When cubic AlOsMoLi (110) [F-43m] (slab thickness = 4.3 Å) is calculated with PBEsol, the surface energy σ is 2.34 J/m².

We ran TM on monoclinic Sn2CaK2S4 (100) [C2/m] (slab thickness = 6.5 Å) (remark: doubtful: it includes the strain energy of another functional's geometry) and found that its surface energy σ is 0.32 J/m².

When orthorhombic Ni5Mn (010) [Cmmm] (slab thickness = 20.9 Å) is calculated with r2SCAN, the surface energy σ is 2.53 J/m².

We ran mBEEF on trigonal Ga2ZnPd2Y (11-20) [P-3m1] (slab thickness = 8.5 Å) (remark: doubtful: it includes the strain energy of another functional's geometry) and found that its surface energy σ is 1.25 J/m².

We ran r2SCAN+SOC on trigonal Ag2Pt (10-11) [P-3m1] (slab thickness = 9.2 Å) (remark: doubtful: it includes the strain energy of another functional's geometry) and found that its surface energy σ is 1.47 J/m².

We ran r2SCAN on tetragonal Pt3RhNb4 (110) [P4/mmm] (slab thickness = 3.9 Å) and found that its surface energy σ is 2.44 J/m².

When orthorhombic Sn2Au3 (100) [Fdd2] (slab thickness = 8.6 Å) is calculated with r2SCAN, the surface energy σ is 0.47 J/m².

We ran PBEsol on the (11-20) surface of Hf2ZrNbN4 [R-3m] (6.3 Å film) and found that its surface energy σ is 2.83 J/m².

When trigonal RhRb2F6 (11-20) [P-3m1] (slab thickness = 8.8 Å) is calculated with r2SCAN+D3(BJ) (remark: doubtful: it includes the strain energy of another functional's geometry), the surface energy σ is 0.45 J/m².

We ran MACE-MPA-0 (machine-learned potential) on monoclinic tantalum dioxide (001) [P2_1/c] (slab thickness = 10.1 Å) and found that its surface energy σ is 0.77 J/m².

We ran r2SCAN on tetragonal Al3PAs2 (100) [I-4m2] (slab thickness = 4.0 Å) (remark: doubtful: it includes the strain energy of another functional's geometry) and found that its surface energy σ is 0.73 J/m².

When hexagonal Cu3Co2Zr3 (10-10) [P-62m] (slab thickness = 17.0 Å) is calculated with MACE-MPA-0 (machine-learned potential), the surface energy σ is 2.08 J/m².

We ran PBEsol on tetragonal Au3Ti2 (100) [P4/nmm] (slab thickness = 8.4 Å) and found that its surface energy σ is 2.08 J/m².

We ran r2SCAN+SOC on orthorhombic Al4GaPSb4 (100) [Imm2] (slab thickness = 4.3 Å) (remark: doubtful: it includes the strain energy of another functional's geometry) and found that its surface energy σ is 0.53 J/m².

When hexagonal InAgTi (11-20) [P6_3/mmc] (slab thickness = 4.6 Å) is calculated with HSE12s (remark: doubtful: it includes the strain energy of another functional's geometry), the surface energy σ is 1.00 J/m².

We ran PET-OMat-S (machine-learned potential) on the (110) surface of B2 ScAg [Pm-3m] (12.0 Å film) and found that its surface energy σ is 1.03 J/m².

We ran r2SCAN+D4 on tetragonal GaCuSr2O3S (100) [P4/nmm] (slab thickness = 9.6 Å) (remark: doubtful: it includes the strain energy of another functional's geometry) and found that its surface energy σ is 1.14 J/m².

We ran PBEsol+SOC on rhombohedral Mn2MgF6 (0001) [R-3] (slab thickness = 10.1 Å) (remark: doubtful: it includes the strain energy of another functional's geometry) and found that its surface energy σ is 0.15 J/m².

When tetragonal Ir5Cr (110) [P4/mmm] (slab thickness = 5.7 Å) is calculated with r2SCAN, the surface energy σ is 3.00 J/m².

When hexagonal GaNiV (11-20) [P-6m2] (slab thickness = 8.1 Å) is calculated with MACE-MPA-0 (machine-learned potential), the surface energy σ is 1.81 J/m².

When cubic tantalum (311) [Im-3m] (slab thickness = 3.5 Å) is calculated with PBEsol, the surface energy σ is 2.96 J/m². In the lab, Ta (bcc, Im-3m) shows a mean surface energy of 2.9 J/m² (best value, extrapolated to 0 K).

When tetragonal PdRh2Ti3 (101) [P4/mmm] (slab thickness = 11.2 Å) is calculated with HSE12s (remark: doubtful: it includes the strain energy of another functional's geometry), the surface energy σ is 1.86 J/m².

When tetragonal CoYSb2 (100) [P4/nmm] (slab thickness = 8.5 Å) is calculated with PBEsol+SOC (remark: doubtful: it includes the strain energy of another functional's geometry), the surface energy σ is 1.08 J/m².

When cubic BiIrSc (110) [F-43m] (slab thickness = 9.0 Å) is calculated with r2SCAN, the surface energy σ is 1.13 J/m².